Simulation summary

Task: estimate the HSE06-D3(BJ)//r²SCAN+rVV10 result for the etch step (*O)3Si(OH) + HF(g) + HF(g) → (*O)2SiF(OH) + *OH + HF(g) (HF breaking the Si-O back bond, with a second HF as the proton's relay) on amorphous SiO2 with 1.4 free OH per nm² (at the Si that starts bonded to O at 1.62, O at 1.64, O at 1.64 and O at 1.66 Å, whose 1.66 Å bond breaks, 1.45 nm² cell) (remark: r2SCAN+rVV10 missed its lab check on barriers; a higher saddle may lie on the way; one patch of a glass that a learned potential made; one site of one small amorphous model; other bonds change too; the surface is metastable, as it has a lower form).
Answer: energy barrier from the adsorbed reactants to the transition state 1.49 eV, saddle-point energy relative to the separated-reactant asymptote 0.27 eV and backward barrier from the surface-bound products 2.95 eV

Q: What does rev-vdW-DF2//r²SCAN+rVV10 give for the reaction GeCl4(g) → GeCl3* + Cl* (dissociative adsorption) at two top atoms that surface each other across a trough (bare Si and bare Si) on otherwise hydrogen-terminated Si(110) surface (1.25 nm² cell) (remark: r2SCAN+rVV10 missed its lab check on barriers)?
A: The activation barrier from the adsorbed state is -0.09 eV, the ΔETS with reactants at infinite separation as reference is -0.47 eV, the barrier for the reverse reaction is 2.52 eV and the overall kinetic barrier (largest cumulative energy climb between any state and a later one) is 0.00 eV.